DFT results

Q: What does r2SCAN+rVV10//rev-vdW-DF2 give for SiBrCl3 adsorbed on C49 TiSi2(021) with Si termination (a < c < b setting) (remark: the same calculation in rev-vdW-DF2 missed its lab check on binding energies)?
A: The free energy of adsorption with harmonic vibrational contributions at 200 °C and 10 Pa is 0.87 eV, the free energy of adsorption with harmonic vibrational contributions at 300 °C and 10 Pa is 1.12 eV and the free energy of adsorption with harmonic vibrational contributions at 400 °C and 10 Pa is 1.36 eV.

Task: estimate the HSE06 result for Gd on Ge's site in cristobalite-like GeSe2 in I-42d (with the pure elements as reservoirs) (remark: the guest's 4f shell is frozen; not checked against measurements).
Answer: ΔH_f (E_F = E_VBM + E_g/2) -2.59 eV, most stable charge state with the Fermi level at midgap -1 e, defect formation energy ΔH_D,q (q = +1, E_F = E_V) -2.75 eV and defect formation energy ΔH_D,q (q = -1, E_F = E_V) -1.36 eV

Task: estimate the LDA + Landauer transport result for Mn at the Σ3 (111)[1-10] symmetric tilt grain boundary (coherent twin) in fcc Cu (substituting for Cu, 1.51 solute atoms per nm²) (remark: the same calculation in r2SCAN missed its lab check on pure metals' clean boundaries; the solute hardly binds there; the solute's site lies off the boundary plane; what a magnetic solute adds depends strongly on the functional; may not be converged).
Answer: impurity-induced excess boundary resistance (resistance × area) 0.0896 fΩ m², resistance-area product 0.115 fΩ m², mean probability of electron backscattering at the interface 11.4 % and area-normalised Landauer conductance, G/A 0.9894 ×10¹⁵ S/m²

Q: What does LC-ωPBE-D3(BJ)/SMD//B3LYP-D4 give for the breaking of the silicon–oxygen bond of Si(OH)2F-OSi(OH)3, a cluster mimicking SiO2, by the F⁻ anion with the NH4⁺ cation in water (3 extra explicit H2O, [preassociated etchant] = 1 M, associative mechanism) (remark: this method missed its lab check)?
A: The largest free energy barrier at 25 °C measured from the reactants or any preceding minimum is 62.1 kJ/mol and the log10(k_Eyring/s⁻¹) per bond at 25 °C with 1 mol/L pre-associated etchant is 1.9.

Q: What does optB88-vdW//rev-vdW-DF2 give for AlH3F(a) + RuOF3(a) → RuHOF3(a) + AlH2F(a) on a Ru(0001) surface (remark: this method puts whole depositions too far uphill)?
A: The reaction energy for separately adsorbed reactants and products is 0.47 eV.

Q: What does r2SCAN give for substitutional C on the Ga site at the As-core 90° Shockley partial in GaAs in F-43m, no. 216 (Burgers vector 1/6⟨112⟩, line along ⟨110⟩, glide plane (111), core structure: glide set, with the double-period reconstruction, one defect per 16.0 Å of line) (remark: this method missed its lab check in Si; the core shifts or is rebuilt, so it depends on the defects' spacing)?
A: The segregation energy to the dislocation for charge state 0, sign chosen so that positive means attraction is 0.87 eV.

Task: estimate the PBEsol result for the Σ97 (5 5 12)[1-10] symmetric tilt grain boundary in bcc Mo (remark: not checked against measurements).
Answer: work of separation per unit area 5.14 J m-2

Q: What does r2SCAN+rVV10 give for the reaction O-H* + HfI4 → O-HfI3* + HI on β-Si3N4(0001) with mixed OH/NH termination (6.0 and 6.0 groups per nm², respectively) (surface cell area 1.50 nm²) (remark: this method missed its lab check on barriers; a lower path may exist; includes a surface proton's move; the slab has a lower form)?
A: The activation energy from the adsorbed state is 1.70 eV.